| Compound | Case | Theory | Remark | Result |
|---|---|---|---|---|
| amorphous In-Ga oxide (In:Ga = 2:1) | Ga atom (bonded to 5 O; 3.83 Å from the defect) (the lower in coupling of 2 such) at interstitial H (charge -1; as H on metal; nearest metals Ga at 1.8 Å, In at 1.9 Å, Ga at 2.5 Å, Ga at 2.9 Å and Ga at 3.1 Å) | DFT-r2SCAN | such values missed their lab check; a learned potential made the glass; usually not the lowest form at this charge | ⁷¹Ga quadrupole coupling constant (C_Q) 12.3 MHz; quadrupolar asymmetry parameter ηQ 0.80 |
| amorphous ternary oxide containing gallium and zinc in a mole ratio of 5 to 1 | Ga atom (bonded to 4 O; 2.99 Å from the defect) at interstitial H (charge +1; as a hydroxyl; nearest metals Ga at 2.4 Å, Zn at 2.5 Å, Ga at 3.0 Å, Ga at 3.1 Å and Ga at 3.2 Å) | HSE06 on r²SCAN geometries | such values missed their lab check; a learned potential made the glass | ⁷¹Ga quadrupole coupling constant (C_Q) 22.2 MHz |
| a-In–Ga–Zn–O with cation ratio In:Ga:Zn = 1:4:1 | Ga atom (bonded to 5 O; 3.78 Å from the defect) at an O vacancy (charge 0; the missing O was bonded to 2 Ga and 1 Zn; nearest metals Ga at 1.6 Å, Zn at 1.7 Å, Ga at 2.2 Å, Ga at 2.6 Å and In at 3.3 Å) | LAK on r²SCAN geometries | such values missed their lab check; a learned potential made the glass | ⁷¹Ga quadrupole coupling constant (C_Q) 14.8 MHz |
| a-In–Ga–Zn–O with cation ratio In:Ga:Zn = 2:3:1 | Ga atom (bonded to 4 O; 3.41 Å from the defect) at an O vacancy holding one H (charge +1; as H on metal; the missing O was bonded to 1 In and 2 Ga; nearest metals Ga at 1.8 Å, In at 2.2 Å, Ga at 2.5 Å, Ga at 3.4 Å and Ga at 3.8 Å) | DFT-r2SCAN | such values missed their lab check; a learned potential made the glass | ⁷¹Ga quadrupole coupling constant (C_Q) 7.6 MHz; quadrupolar asymmetry parameter ηQ 0.62 |
| amorphous In-Ga oxide (In:Ga = 1:5) | Ga atom (bonded to 4 O at 1.81 to 1.98 Å), defect-free, quenched sample 3 | LAK on r²SCAN geometries | such values missed their lab check; a learned potential made the glass | ⁷¹Ga quadrupole coupling constant (C_Q) -24.7 MHz |
| InGaZnO4 (amorphous, low density, 5.24 g/cm³) | Ga atom (bonded to 4 O; 2.78 Å from the defect) at an O vacancy with one H 2.5 Å away (charge -1; as H on metal; the missing O was bonded to 2 In and 2 Zn; the metals nearest to the vacant site are In at 1.7 Å, Zn at 1.8 Å, In at 2.1 Å, Zn at 2.3 Å and Ga at 3.4 Å) | LAK on r²SCAN geometries | such values missed their lab check; a learned potential made the glass; it may ionize in a larger cell; metals trap two of the electrons, and in HSE06 such forms are almost never as stable as charge +1 | ⁷¹Ga quadrupole coupling constant (C_Q) 25.7 MHz |
| amorphous Ga2O3 (a-Ga2O3) | Ga atom (bonded to 4 O; to 5 O without the defect; 3.89 Å from the defect) at an O vacancy holding one H (charge +1; as H on metal; the missing O was bonded to 3 Ga; nearest metals Ga at 1.9 Å, Ga at 2.2 Å, Ga at 2.2 Å, Ga at 3.2 Å and Ga at 3.4 Å) | LAK on r²SCAN geometries | such values missed their lab check; a learned potential made the glass | ⁷¹Ga quadrupole coupling constant (C_Q) 11.0 MHz |